{"formula": "interfacial Si in the Cu(111)/Al2O3(0001) coincidence interface (alpha polymorph of Al2O3, Al-terminated)", "case": "lowest-energy site, one solute atom per 0.72 nm², 13:4 surface unit cell match, twist angle 13.9°, Al2O3 strain -4.2% and -4.2%", "xc": "r²SCAN", "remark": "an idealized interface, with no sites tried inside the Al2O3", "d_min(Si-O) at the Si solute [Å]": 1.72, "d_min(Si-Cu) at the Si solute [Å]": 2.24, "QTAIM charge of the Si solute [e]": 2.01, "Voronoi volume of the Si solute [Å³]": 9.7}